{"formula": "orthorhombic Al4PtCuIr2", "sg": "No. 21", "xc": "r²SCAN-L", "formation energy from the elements [eV/atom]": -0.8}
{"formula": "tetragonal AuPtSr2", "sg": "No. 123", "xc": "TM", "formation energy from the elements [eV/atom]": -0.6}
{"formula": "tetragonal Ti2HfPb3O9", "sg": "No. 99", "xc": "LDA", "remark": "doubtful: it includes the strain energy of another functional's geometry", "formation energy from the elements [eV/atom]": -2.7}
{"formula": "monoclinic HgCd2Se2S", "sg": "No. 8", "xc": "vdW-DF-C09", "formation energy from the elements [eV/atom]": -0.5}
{"formula": "rhombohedral RuVF6", "sg": "No. 148", "xc": "MS-B86bl", "remark": "doubtful: it includes the strain energy of another functional's geometry", "formation energy from the elements [eV/atom]": -2.1}
{"formula": "Ta2VCN2", "sg": "Cm", "xc": "LDA", "remark": "doubtful: it includes the strain energy of another functional's geometry", "formation energy from the elements [eV/atom]": -1.3}
{"formula": "trigonal Cu9AuAl2", "sg": "No. 164", "xc": "MACE-MPA-0 (machine-learned potential)", "formation energy from the elements [eV/atom]": -0.1}
{"formula": "cubic Ag7CuP4", "sg": "No. 215", "xc": "PBEsol", "formation energy from the elements [eV/atom]": 0.1}